DFT results

According to HLE16, C$_{9}$H$_{5}$N in P$\bar{1}$ (at 4 GPa) (remark: doubtful) has an electron effective mass of 5.55 m_e. According to r²SCAN, ThSnS$_{3}$ in P2$_{1}$/m has an electron effective mass of 0.88 m_e. According to rVV10, CO2 in Cmce (at 2 GPa) has an electron effective mass of 0.74 m_e. At the HLE17 level, In$_{7}$GaSe$_{5}$S$_{3}$ in P3m1 shows an electron effective mass of 0.30 m_e. According to mBJ, H$_{6}$InGaN$_{2}$F$_{6}$ in Cm (+2% biaxial strain in the (001) plane, other dimensions held) has an electron effective mass of 0.72 m_e. At the GLLB-SC level, W$_{2}$Mo$_{2}$SSe$_{7}$ in P3m1 (+1.5% biaxial strain in the (0001) plane, other dimensions held) shows an electron effective mass of 0.63 m_e. According to rMGGAC, Tl$_{2}$CdGeO$_{4}$ in I$\bar{4}$ (remark: doubtful) has an electron effective mass of 0.72 m_e. At the GGA-PBEsol level, In$_{4}$Al$_{2}$P$_{5}$As in P3m1 (+1.6% biaxial strain in the (0001) plane) shows an electron effective mass of 0.07 m_e. According to GGA-PBEsol, Tl$_{4}$SiGeS$_{10}$ in P1 has an electron effective mass of 0.21 m_e. At the DFT-LDA level, CaSbAsO$_{6}$ in P$\bar{3}$1m (on the lattice of SrSbAsO6) shows an electron effective mass of 0.44 m_e. At the GGA-PBEsol level, cubic WO$_{3}$ (at 10 GPa) (remark: doubtful) shows an electron effective mass of 0.23 m_e. As measured, WO3 (P21/c) at ambient pressure has an electron mass of 0.9 m_e (298 K, approximate value). At the GLLB-SC level, Te2SeSO8 in Cm (+0.5% uniaxial strain along [010]) shows an electron effective mass of 0.62 m_e. At the MS0 level, C$_{12}$H$_{8}$N$_{2}$O$_{4}$ in P$\bar{1}$ (at 2 GPa) shows an electron effective mass of 0.92 m_e. According to r²SCAN, Na$_{2}$SrBe$_{2}$F$_{8}$ in R$\bar{3}$m (+1.2% shear strain between [11-20] and [1-100]) has an electron effective mass of 0.57 m_e. At the SG4 level, Sr$_{2}$SH$_{2}$ in P$\bar{3}$m1 shows an electron effective mass of 0.58 m_e. According to HSE, Rb$_{2}$UO$_{4}$ in I4/mmm has an electron effective mass of 2.63 m_e. At the GLLB-SC level, BaSr3SeTe3 in Amm2 (-2% biaxial strain in the (010) plane) (remark: doubtful) shows an electron effective mass of 0.38 m_e. At the SCAN+rVV10 level, rhombohedral KNbO$_{3}$ shows an electron effective mass of 0.75 m_e. At the r²SCAN level, CaCdGe2As4 in P1 shows an electron effective mass of 0.14 m_e. According to HSE, chalcopyrite ZnSiP$_{2}$ (-2.4% biaxial strain in the (110) plane) has an electron effective mass of 0.33 m_e. In the lab, unstrained ZnSiP2 (I-42d) shows an electron mass of 0.11 m_e. At the GGA-PBEsol level, KAlSeTe in P222$_{1}$ shows an electron effective mass of 0.24 m_e. According to GGA-PBEsol, Y$_{2}$AsPO$_{6}$ in R3m has an electron effective mass of 1.10 m_e. According to MS-PBEl, Rb$_{2}$CuBr$_{7}$ in I4/mmm has an electron effective mass of 0.40 m_e. At the r2SCAN+D3(BJ) level, C$_{4}$H$_{7}$BrINS$_{2}$ in Cc (remark: doubtful) shows an electron effective mass of 5.50 m_e. At the r²SCAN level, Cs$_{2}$InSb in P2$_{1}$/m (+1% uniaxial strain along [010], other dimensions held) (remark: doubtful) shows an electron effective mass of 1.04 m_e. At the GLLB-SC level, Zr2TiS6 in P-31c shows an electron effective mass of 0.76 m_e. At the vdW-DF2 level, NaAlSiTe4 in I-4 shows an electron effective mass of 1.45 m_e. At the r²SCAN level, HfTi$_{7}$O$_{16}$ in P1 (+2% uniaxial strain along [001]) shows an electron effective mass of 1.90 m_e. According to GGA-PBEsol, AgAuGeO2 in C2/c (on the lattice of AgAuSnO2) has an electron effective mass of 0.62 m_e. At the GFN1-xTB (tight binding) level, SnGe4Si7 in Cm (remark: doubtful: the gap is so narrow that the bands may be inverted) shows an electron effective mass of 0.30 m_e. At the HSE level, MgAl$_{2}$O$_{4}$ in R3m (-3.6% uniaxial strain along [11-20], other dimensions held) shows an electron effective mass of 0.44 m_e. At the vdW-DF-cx level, Na6AsPS8 in Pm (-1% uniaxial strain along [001]) (remark: doubtful) shows an electron effective mass of 1.98 m_e.